DFT results

## GeSi2 in No. 74, -1% isotropic strain within the (001) plane
PET-OMAD-S (machine-learned potential) results
energy relative to the unstrained cell: 1.729 meV/atom
mean in-plane stress, positive in tension: -1.349 GPa

## NbPt3S8 in P-3m1, on the lattice of NbSn3S8
r2SCAN+rVV10 results
remark: without LO-TO splitting
top optical phonon: 329 cm⁻¹